Calculated properties

With PBEsol on r²SCAN geometries, we obtain for an extra Co atom in densified amorphous SiO2 (charge 0, mean over cells) (remark: not checked against measurements; the glass is a bond-switching model; an electronic state is unsure) an E_m for migration 10 Å away from the lowest-energy site of 1.51 eV.
Calculations on a-SiOC with 9% C and no H, with a single Co interstitial (charge q = +1, average of all cells) with r2SCAN (remark: not checked against measurements; the glass is a bond-switching model) yield an E_m for migration 10 Å away from the lowest-energy site of 1.01 eV.
Calculations on an Rh atom inserted into amorphous TiO2 (charge q = +3, average of all cells) with PBEsol on r²SCAN geometries (remark: not checked against measurements; a learned potential made the glass) yield an E_m for migration 10 Å away from the lowest-energy site of 3.06 eV.
With PBEsol on r²SCAN geometries, we obtain for an Ir atom inserted into amorphous TiO2 (charge q = +1, average of all cells) (remark: not checked against measurements; a learned potential made the glass) an E_m for migration 10 Å away from the lowest-energy site of 2.49 eV.
Calculations on an extra Ba atom in porous organosilicate glass (SiCOH) with two methyl groups to three Si (charge +2, mean over cells) with DD-PBE0 on r²SCAN geometries (remark: not checked against measurements; the glass is a bond-switching model) yield an E_m for migration 10 Å away from the lowest-energy site of 1.38 eV.
With r2SCAN, we obtain for an extra Mn atom in porous organosilicate glass (SiCOH) with two methyl groups to three Si (charge q = 0, average of all cells) (remark: not checked against measurements; the glass is a bond-switching model) an E_m for migration 10 Å away from the lowest-energy site of 1.88 eV.
Calculations on an La atom inserted into amorphous Al3O3N (charge q = +3, average of all cells) with PBEsol on r²SCAN geometries (remark: not checked against measurements; a learned potential made the glass) yield an E_m for migration 10 Å away from the lowest-energy site of 4.35 eV.
With HSE06 on r²SCAN geometries, we obtain for an Mo atom inserted into amorphous TeO2 (charge q = 0, average of all cells) (remark: not checked against measurements; a learned potential made the glass; a saddle is unconfirmed; a lower path may be missing) an E_m for migration 10 Å away from the lowest-energy site of 4.88 eV.